{"formula": "Al3As2Sb", "sg": "I-4m2, no. 119", "xc": "PET-OMAD-S (machine-learned potential)", "remark": "without LO-TO splitting", "ω_max(Γ) [1/cm]": 359}
{"formula": "cubic Li3Bi", "sg": "Fm-3m", "case": "-1.5% uniaxial strain along [111]", "xc": "DFT (r2SCAN)", "conduction-band effective mass [mₑ]": 0.33}
{"formula": "HfSnO4", "sg": "Cmmm, no. 65", "case": "(001) plane strained biaxially by -0.75%", "xc": "HSE06@PBE", "computed bandgap [eV]": 4.25}
{"formula": "Cr3GaP", "sg": "Pm-3m, no. 221", "xc": "SCAN", "mean density of states in a window of roughly ±0.2 eV centred on EF [states/eV per atom]": 0.671, "spin polarization around the Fermi energy [%]": 44.58, "largest atomic spin magnetic moment [μ_B]": 2.876}
{"formula": "Sr2BN2Br", "sg": "R-3m", "xc": "r2SCANh", "computed bandgap [eV]": 3.57}
{"formula": "Na4TiP2O9", "sg": "Cmme, no. 67", "xc": "DFT (r2SCAN)", "computed bandgap [eV]": 3.23}
{"formula": "rock-salt ScN", "sg": "Fm-3m", "case": "+0.5% uniaxial strain along [001]", "xc": "DFT (PBEsol)", "lowest zone-center optical phonon frequency (negative if imaginary) [1/cm]": 286.4}
{"formula": "Ge2SSe", "sg": "Pmn21, no. 31", "case": "(010) plane strained biaxially by -0.8%", "xc": "DFT (LDA)", "conduction-band effective mass [mₑ]": 0.28}